## Mn2Pd3Pt3 [Pmmm, orthorhombic]
r2SCAN meta-GGA results
E_form: -0.44 eV atom⁻¹

## LaRh6SiSb3 [P-6m2, hexagonal]
r2SCAN meta-GGA results
E_form: -0.74 eV atom⁻¹

## Zn5In2Te8 [I-4m2, tetragonal]
r²SCAN+rVV10 results
E_form: -0.49 eV atom⁻¹

## EuPt4Ge12 [Im-3, cubic]
r2SCAN meta-GGA results
E_form: -0.37 eV atom⁻¹

## K2TlCu2Cl6 [P-1, triclinic]
r²SCAN+rVV10 results
E_form: -1.36 eV atom⁻¹

## ZnV2O4 [P1, triclinic]
r²SCAN+U results
E_form: -2.29 eV atom⁻¹

## Au2PdAl [Cmcm, orthorhombic]
r2SCAN meta-GGA results
E_form: -0.40 eV atom⁻¹

## Eu3MgTa2O9 [P-3m1, trigonal]
r2SCAN meta-GGA results
E_form: -3.26 eV atom⁻¹

## Ti2RuS4 [C2/m, monoclinic]
r2SCAN meta-GGA results
E_form: -1.29 eV atom⁻¹

## PrNdH2I4 [P-6m2]
r²SCAN+rVV10 results
E_form: -1.44 eV atom⁻¹

## ScNiGe2 [R-3m, rhombohedral]
r2SCAN meta-GGA results
E_form: -0.57 eV atom⁻¹

## GdRu2CP [Cmcm, orthorhombic]
r2SCAN meta-GGA results
E_form: -0.75 eV atom⁻¹

## HgIrCl6 [C2, monoclinic]
r²SCAN+rVV10 results
E_form: -0.74 eV atom⁻¹

## ScPd7Sb2 [I4/mmm, tetragonal]
r2SCAN meta-GGA results
E_form: -0.60 eV atom⁻¹

## La4OsBr4 [C2/c, monoclinic]
r²SCAN+rVV10 results
E_form: -1.47 eV atom⁻¹

## Hf8Pd3In [P4/mmm]
r2SCAN meta-GGA results
E_form: -0.44 eV atom⁻¹

## Cu2Au8Sn [C2/m, monoclinic]
r2SCAN meta-GGA results
E_form: -0.01 eV atom⁻¹

## C16H18 [C2/c, monoclinic]
r²SCAN+rVV10 results
E_form: -0.05 eV atom⁻¹

## K2SmYS4 [P2/m, monoclinic]
r²SCAN+rVV10 results
E_form: -2.19 eV atom⁻¹

## Hf3Co2Ga3 [Cmcm, orthorhombic]
r2SCAN meta-GGA results
E_form: -0.47 eV atom⁻¹

## Bi2CuIrO6 [P-1, triclinic]
r²SCAN+U results
E_form: -1.09 eV atom⁻¹

## Y3IrC4 [Immm]
r2SCAN meta-GGA results
E_form: -0.46 eV atom⁻¹

## ZnHfN2 [I-42d, tetragonal]
r2SCAN meta-GGA results
E_form: -1.09 eV atom⁻¹

## Cs2KLuSb2 [Ibam, orthorhombic]
r²SCAN+rVV10 results
E_form: -0.83 eV atom⁻¹

## Pb4CmF11 [R3m, rhombohedral]
r2SCAN meta-GGA results
E_form: -2.95 eV atom⁻¹

## BaSrSiO4 [P212121, orthorhombic]
r2SCAN meta-GGA results
E_form: -3.29 eV atom⁻¹

## RbAu4In6 [P-6m2, hexagonal]
r2SCAN meta-GGA results
E_form: -0.33 eV atom⁻¹

## CrMn3Pd12 [P4/mmm, tetragonal]
r2SCAN meta-GGA results
E_form: -0.31 eV atom⁻¹

## Ca4SiI4 [C2/m]
r²SCAN+rVV10 results
E_form: -1.44 eV atom⁻¹

## CoRh3Ga2 [P4/mmm]
r2SCAN meta-GGA results
E_form: -0.48 eV atom⁻¹

## V3PtN [C2/m]
r2SCAN meta-GGA results
E_form: -0.84 eV atom⁻¹

## PbSeO4 [P21/c, monoclinic]
r2SCAN meta-GGA results
E_form: -1.04 eV atom⁻¹
measured: formation enthalpy = -609.2 kJ/mol (298 K)